Calculated properties

compound; case; method; remark; result
ferroelectric orthorhombic HfO2; diffusion of the Si_Hf-V_Hf complex, path: the lowest for long-range travel along one line, charge -4; DFT (PBEsol); not checked against measurements; migration barrier 3.12 eV
Si(110), with one H on each top Si atom; etch step (*Si)(*SiH)2SiF + HF(g) → (*Si)(*SiH)SiF2 + *SiH2 (HF breaking the Si-Si chain bond), 1.25 nm² cell; r²SCAN+rVV10; -; "length of the new Si-F bond in the product 1.62 Å; length of the new Si-H bond in the product 1.50 Å"
a single Cu adatom on Mo(110) with Ni in a quarter of its top layer; -; transition-state theory on r²SCAN+rVV10; "not checked against measurements; the program warned about an electronic state; the added element's arrangement is assumed"; "rate per path of hopping in the easiest direction (25 °C) 820 s⁻¹; rate per path of hopping in the easiest direction (100 °C) 67000 s⁻¹; rate per path of hopping in the easiest direction (250 °C) 1e+07 s⁻¹; rate per path of hopping in the easiest direction (400 °C) 1.7e+08 s⁻¹"
ZnEt2 adsorbed on hydroxylated wurtzite ZnO(0001), with 5.6 bridging OH per nm²; coverage 0.92 per nm², reacted: split into ZnC2H5 (on O) and C2H5 (on Zn), 1 Zn-C bond opened; ωB97M-V//r²SCAN+rVV10; "not checked against measurements; the slab has an unscreened polarization field; other products may be lower"; reactive adsorption energy from the gas (negative if exothermic) -1.85 eV
hydroxylated MgO(111), with 13.1 bridging OH per nm²; band of the O-H stretch of OH bonded to three Mg (6 modes per cell) at the reacting site before the step O-H* + HfCl4 → O-HfCl3* + HCl, 0.9 nm² surface cell; r²SCAN+rVV10; such values missed their lab check in r2SCAN+rVV10; "harmonic wavenumber (intensity-weighted mean) 3903 cm-1; anharmonic wavenumber (Morse estimate) 3715 cm-1; harmonic wavenumber with D in place of H 2842 cm-1"
gas-phase dissociative electron attachment e⁻ + Al(vinyl)3 → Al(vinyl)2 + C2H3⁻; -; r²SCAN-D4//ωB97X-D3(BJ); not checked against measurements; thermochemical threshold energy at 0 K 3.18 eV
bcc Mo(001) / Si-terminated C11b MoSi2(001) junction; bottom layer first, strain at most 0.8%, close-packed rows parallel; LAK + Landauer transport; "the same calculation in r2SCAN missed its lab check on sharp joins of pure metals; an idealized interface; may not be converged; sensitive to the cell, as the crystal has few channels"; "specific resistance 12.5 fΩ m²; mean electron reflection probability (incident from the lower Mo) 95.2 %; mean electron reflection probability (incident from the upper MoSi2) 47.4 %; Landauer conductance per area 0.05696 ×10¹⁵ S/m²"
MoSi2; step running along the [3-31] direction on the (110) facet, C11b structure, unreconstructed, one layer high, from the vicinal (5 4 -3) surface with terraces 10.2 Å wide; LDA on rescaled PBEsol geometries; such dipoles came out smaller than the few measured ones; step dipole moment per period (positive if it lowers the work function) 0.078 D